First-principles data

r2SCAN on r2SCAN+rVV10 geometries predicts that a surface Ge atom (bonded to 3 Ge, and to Ti of the adsorbate; 0.4 Å below the adsorbate-free surface's top heavy atom) beside the adsorbed product of the step TiCl4 → TiCl3* + Cl* on bare Ge(100), with buckled dimers (p(2×2)) (coverage 0.78 per nm²) (remark: the product may have lower forms) has a Bader charge of Ge (ground state) of -0.20 e and a Bader charge of Ge (with the core hole, counting its charge) of -0.50 e.